Calculated properties

At the r2SCAN ΔSCF level, an O atom (of a hydroxyl; neighbours Zn at 1.92 Å (which has 4 O), In at 2.46 Å (4 O), In at 2.59 Å (6 O); H at 0.992 Å; 0.99 Å from the defect) at interstitial H (charge -1; as a hydroxyl; nearest metals Zn at 2.5 Å, In at 2.8 Å, In at 3.0 Å, In at 3.1 Å and Zn at 3.2 Å) in In-Ga-Zn oxide (amorphous, 2:1:2 metal atomic ratio) (remark: a learned potential made the glass; metals trap two of the electrons, and in HSE06 such forms are almost never as stable as charge +1; without the cell's charged background, about 0.2 eV higher per unit of positive charge) shows an O 1s core-level binding energy shift relative to the O average in the defect-free film of 0.39 eV.
At the r2SCAN ΔSCF level, a hydroxyl's O at interstitial H (charge +1) in amorphous In-Ga-Zn oxide (In:Ga:Zn = 1:2:1) (remark: a learned potential made the glass; without the cell's charged background, about 0.2 eV higher per unit of positive charge; some sites include a lasting rearrangement of the glass) shows an average O 1s binding energy shift of 32 sites with respect to the O average in the defect-free film of 1.49 eV, an O 1s core-level binding energy shift relative to the O average in the defect-free film (minimum over 32 sites) of 0.75 eV, an Eb(O 1s, highest of 32 sites) − Eb(O 1s, defect-free film mean) of 2.34 eV, a mean O 1s core-level binding-energy shift over the 8 sites bonded to 2 Ga (relative to the O mean in the defect-free film) of 1.79 eV, an O 1s core-level shift (CLS) from the mean O 1s binding energy of the defect-free film, averaged over the 5 sites with 1 Ga and 1 Zn nearest neighbours of 1.44 eV and an O 1s core-level shift (CLS) from the mean O 1s binding energy of the defect-free film, averaged over the 3 sites with 2 In and 1 Zn nearest neighbours of 1.33 eV.
According to LAK ΔSCF on r2SCAN geometries, an O atom (neighbours Ga at 1.83 Å (which has 4 O), Zn at 1.98 Å (4 O), Zn at 2.02 Å (4 O), Zn at 2.27 Å (4 O); 2.4 Å from the defect) at interstitial H (charge -1; as H on metal; nearest metals Zn at 1.7 Å, Zn at 1.8 Å, Zn at 1.9 Å, Zn at 2.4 Å and Ga at 3.1 Å) in amorphous In-Ga-Zn oxide (In:Ga:Zn = 1:3:6) (remark: not checked against measurements; a learned potential made the glass; usually not the lowest form at this charge; includes a lasting rearrangement of the glass; without the cell's charged background, about 0.2 eV higher per unit of positive charge) has an O 1s core-level binding energy shift relative to the O average in the defect-free film of -0.16 eV.
At the LAK ΔSCF on r2SCAN geometries level, an O atom (of a hydroxyl; neighbours Zn at 2.10 Å (which has 4 O), In at 2.25 Å (5 O), In at 2.28 Å (6 O); H at 0.973 Å; 0.97 Å from the defect) at interstitial H (charge -1; as a hydroxyl; nearest metals Zn at 2.3 Å, In at 2.6 Å, In at 2.6 Å, Zn at 2.9 Å and In at 3.0 Å) in In-Ga-Zn oxide (amorphous, 4:1:1 metal atomic ratio) (remark: a learned potential made the glass; it may ionize in a larger cell; metals trap two of the electrons, and in HSE06 such forms are almost never as stable as charge +1; without the cell's charged background, about 0.2 eV higher per unit of positive charge) shows an O 1s core-level binding energy shift relative to the O average in the defect-free film of 1.71 eV.